First-principles data

* clean Mo(110), surface Mo atom (bonded to H and 10 Mo; level with the adsorbate-free surface's top heavy atom; one of 2 alike) beside reacted SiH3 (split into SiH (on Mo) and 2 × H (on Mo)), coverage 0.89 per nm²: RPBE ΔSCF on r2SCAN+rVV10 geometries (remark: its lab check passed, but had no case like this; other products may be lower) Mo 3d5/2 core-level binding energy (CLBE, Fermi-level reference, aligned to one measured peak) 227.71 eV, Mo 3d5/2 chemical shift referenced to the substrate's own Mo 3d5/2 line -0.19 eV